* CoPd4Al5 (P4/mmm), (101) face, thickness t = 5.8 Å: DFT-r2SCAN electronic DOS in a window of about ±0.2 eV centered on the Fermi energy 0.410 states/eV per atom, DOS spin polarization near E_F -6.28 %, maximum spin magnetic moment on a single atom 0.743 μB
* TiPt2Cu (P4/mmm), (110) face, thickness t = 6.8 Å: optB88-vdW electronic DOS in a window of about ±0.2 eV centered on the Fermi energy 0.415 states/eV per atom
* RhAuSn2 (P-3m1): PET-OMAD-S (machine-learned potential) polycrystalline shear modulus in the Voigt-Reuss-Hill approximation 35.54 GPa, Hill-averaged Young's modulus 96.38 GPa, elastic stiffness c11 138.0 GPa, elastic stiffness c12 97.43 GPa, elastic stiffness c13 80.60 GPa, elastic stiffness c33 221.6 GPa
* CaPtSi (P213): DFT-HSE06 electronic DOS in a window of about ±0.4 eV centered on the Fermi energy 0.196 states/eV per atom
* NaHSe (Ama2), As-on-Se substitution (AsSe), 1-in-16 replacement: M08-SO calculated widest band gap in the vicinity of the Fermi level 3.947 eV, calculated HOMO-LUMO gap 3.947 eV, total magnetization of the cell 1 μB, maximum spin magnetic moment on a single atom 0.396 μB
* gamma-Mg2SiO4, Rh-on-Mg substitution (RhMg), 1-in-8 replacement: DSH calculated widest band gap in the vicinity of the Fermi level 4.563 eV, calculated HOMO-LUMO gap 4.563 eV, total magnetization of the cell 1 μB, maximum spin magnetic moment on a single atom 0.779 μB [measured: undoped Mg2SiO4 (forsterite, Pnma): band gap = 8.7 eV (300 K, normal-incidence specular reflectance)]
* In2Te (P-3m1), (0001) face, thickness t = 11.0 Å: DFT-PBEsol surface energy per unit area 0.4 J/m2
* Sn2Ge2STe3 (R3m), neutral Sn vacancy (VSn) (3-fold site), 32-atom supercell: DFT-HSE06 calculated widest band gap in the vicinity of the Fermi level 0.618 eV, calculated HOMO-LUMO gap 0.000 eV
* Co2NiGa3 (P-3m1), (10-10) face, thickness t = 7.0 Å: DFT-r2SCAN (remark: doubtful) electron work function 4.6 eV
* MnFeSnF6 (C2): DFT-PBEsol maximum spin magnetic moment on a single atom 4.330 μB
* InAl5N5As (P3m1), neutral Al vacancy (VAl) (site 4 of 5), 36-atom supercell: DFT-PBEsol electronic DOS in a window of about ±0.4 eV centered on the Fermi energy 0.075 states/eV per atom
* TlMnSbI6 (P312), (11-20) surface, 7.5 Å film: DFT-PBEsol electron affinity 4.1 eV